When AgPtO2 in P2/m is calculated with r2SCAN meta-GGA, the mean atomic volume is 13.5 A^3/atom. When Ag4TeS5 in P1 is calculated with r2SCAN+rVV10, the ΔE<sub>f</sub> is -0.01 eV atom⁻¹. We ran r2SCAN+rVV10 on SrRhBi<sub>2</sub> in Immm, orthorhombic and found that its mean atomic volume is 27.2 A^3/atom. When Ti6O in P-31m is calculated with r2SCAN meta-GGA, the bulk modulus is 142 GPa. When the (001) surface of CeTiGe in I4/mmm is calculated with r2SCAN meta-GGA (remark: on (001), next to Ce and Ge), the r2SCAN activation energy for dissociation of adsorbed H<sub>2</sub> is 0.30 eV and the r2SCAN TS energy for H<sub>2</sub> dissociation relative to the gas-phase molecule and clean surface is -0.21 eV. When the (20-21) Sc<sub>2</sub>RuAl<sub>3</sub> surface in P6<sub>3</sub>/mmc, hexagonal is calculated with r2SCAN meta-GGA, the E<sub>surf</sub> is 1.73 J/m^2. We ran r2SCAN+rVV10 on Cs2(OH)Cl in P21/m and found that its ΔE<sub>f</sub> is -1.78 eV atom⁻¹. We ran r2SCAN meta-GGA on the (10-1) La<sub>2</sub>AlN<sub>3</sub> surface in C2/c, monoclinic and found that its E<sub>surf</sub> is 1.23 J/m^2. When the (110) Al<sub>5</sub>O<sub>3</sub>N<sub>3</sub> surface in Pmm2, orthorhombic is calculated with r2SCAN meta-GGA, the E<sub>surf</sub> is 2.43 J/m^2. We ran r2SCAN+rVV10 on the (01-12) ilmenite MgTiO<sub>3</sub> surface and found that its E<sub>surf</sub> is 1.55 J/m^2. When a Sn-for-Ta substitution in orthorhombic BiTaO<sub>4</sub> is calculated with the study of a defect (r2SCAN, against HSE06's band edges, with one trapped carrier's self-interaction removed), the defect formation energy E<sub>f</sub> (E<sub>F</sub> at midgap, most favorable chemical potentials) is 0.24 eV. We ran r2SCANh on β-NaFeO2-type MgSnN<sub>2</sub> and found that its mean atomic volume is 13.8 A^3/atom. We ran HSE06 hybrid DFT on SrPd2Tl2 in Pnma and found that its calculated band gap E<sub>g</sub> is 0.00 eV. When the (023) Ga<sub>7</sub>BN<sub>8</sub> surface in Cm, monoclinic is calculated with r2SCAN meta-GGA, the E<sub>surf</sub> is 1.70 J/m^2. When ZrFeP in Pnma, orthorhombic (spin-unpolarized) is calculated with r2SCAN meta-GGA, the ΔE<sub>f</sub> is -0.96 eV atom⁻¹. When LaCdO in P4/nmm, tetragonal is calculated with r2SCAN meta-GGA, the density is 6.31 g/cm³, the E<sub>hull</sub> (compound itself excluded from the hull) is 36 meV atom⁻¹ and the Fermi-level density of states is 0.35 per eV per atom. When NbFe<sub>3</sub>Al<sub>2</sub> in C2/m, monoclinic is calculated with r2SCAN meta-GGA, the mean energy for a set of vacant lattice sites is 1.02 eV. We ran r2SCAN meta-GGA on PbPt<sub>2</sub>O<sub>6</sub> in P-31m, trigonal and found that its net magnetization is 0.00 μB per atom. When Na2FeCl4 in Pbam is calculated with r2SCAN+U+rVV10, the mean atomic volume is 21.5 A^3/atom. When mullite-type PbAlO(BO<sub>3</sub>) is calculated with HSE06 hybrid DFT, the electron Fermi-surface complexity factor calculated with the HSE06 hybrid functional is 5, the HSE06 conduction-band effective mass in the light-mass direction is 0.62 m₀, the HSE06 electron effective mass along the heaviest direction is 2.10 m₀, the minimum vertical separation between the two lowest conduction bands near the CBM (HSE06) is 0.33 eV, the assured electron complexity factor (HSE06) is 5 and the assured conduction-band density of states effective mass at the HSE06 level is 3.22 m₀. We ran HSE06 hybrid DFT on GdCuS<sub>2</sub> in P2<sub>1</sub>/c, monoclinic and found that its calculated direct band gap is 2.28 eV, its calculated band gap with SOC is 2.28 eV, its density is 6.20 g/cm³ and its E<sub>hull</sub> (compound itself excluded from the hull) is -14 meV atom⁻¹. When PbCu2SiS4 in P3221 is calculated with r2SCAN+rVV10, the elongation of the Wulff polyhedron is 1.04, the degree of flatness of the equilibrium particle shape is 1, the area fraction of the dominant facet family in the Wulff shape is 37 %, the mean surface energy of the equilibrium morphology is 0.536 J/m^2, the energy of formation of a 5 nm nanocrystal is -0.498 eV atom⁻¹ and the sphericity of the Wulff shape is 0.92. We ran r2SCAN meta-GGA on the (331) LuRh<sub>2</sub>Tl surface in Fm-3m, cubic and found that its work function is 3.73 eV. When Ag<sub>4</sub>HgGe<sub>2</sub>S<sub>7</sub> in Cc, monoclinic (gap: HSE06, wavelength: 589, thickness: 500) is calculated with r2SCAN with independent particles and HSE06's gap, the polarization-dependent absorption edge shift is 0.10 eV, the α at λ = 589 nm is 5.24 per μm, the theoretical maximum solar cell efficiency for a film 500 nm thick is 27.3 % and the electronic contribution to the relative permittivity at the independent-particle level is 6.58.